Computed values

[r2SCAN+rVV10] MgAl₂O₄ (100) (Fd3̄m)/ZnGa₂O₄ (100) (Fd3̄m) stack, fit 2: shortest nearest-neighbour distance across the interface = 1.90 Å
[r2SCAN+rVV10] Mg (0001) (P6₃/mmc)/TiSi₂ (010) (Cmcm) stack: shortest nearest-neighbour distance across the interface = 2.64 Å, interfacial contact potential = -1.39 eV
[r2SCAN+rVV10] Fm-3m CoSi2(111) on Fm-3m CaO(100): shortest nearest-neighbour distance across the interface = 1.78 Å, interface dipole = 3.43 eV
[r2SCAN+rVV10] P-31m Ta2N(0001) on P63/mmc BN(0001): shortest nearest-neighbour distance across the interface = 2.23 Å, interface dipole = 1.31 eV
[r2SCAN+rVV10] Fd-3m TiW(100) [bcc (100)] on C2/c Lu2SiO5(10-1): shortest nearest-neighbour distance across the interface = 1.97 Å, interface dipole = 0.336 eV
[r2SCAN+rVV10] NiSb (101̄1) (P6₃/mmc)/SrS (100) (Fm3̄m) stack: shortest nearest-neighbour distance across the interface = 2.12 Å, interface dipole = 1.26 eV
[r2SCAN+rVV10] Mo (100) (Im3̄m)/YPO₄ (110) (I4₁/amd) stack: shortest nearest-neighbour distance across the interface = 2.18 Å, interface dipole = 0.292 eV
[r2SCAN+rVV10] Au (100) (Fm3̄m)/Ge (100) (Fd3̄m) stack: shortest nearest-neighbour distance across the interface = 2.52 Å, interface dipole = 0.531 eV
[r2SCAN+rVV10] Fe (100) (Im3̄m)/LiF (100) (Fm3̄m) stack: shortest nearest-neighbour distance across the interface = 2.35 Å, interface dipole = 1.98 eV
[r2SCAN+rVV10] C (111) (Fd3̄m)/ZnCN₂ (110) (I4̄2d) stack: shortest nearest-neighbour distance across the interface = 1.47 Å
[r2SCAN+rVV10] Ir₂P (100) (Fm3̄m)/Si (100) (Fd3̄m) stack: shortest nearest-neighbour distance across the interface = 2.33 Å, interface dipole = 0.244 eV
[r2SCAN+rVV10] TiC (100) (Fm3̄m)/BaSnO₃ (100) (Pm3̄m) stack, fit 2: shortest nearest-neighbour distance across the interface = 1.90 Å, interface dipole = 0.447 eV